Simulation summary

PBEsol on HSE06 geometries gives a magnesium-for-tin substitution (MgSn) in rutile tin dioxide (charge -1, spin 1/2, about Cs symmetry, nucleus: Sn with 6 O at 2.01 to 2.14 Å, 2.14 Å from the atom with the most spin) (remark: the isotropic part lacks core polarization) an isotropic ¹¹⁹Sn hyperfine coupling constant A_iso of 155 MHz and an A_dip(¹¹⁹Sn) (A∥ = A_iso + 2A_dip) of 3.57 MHz.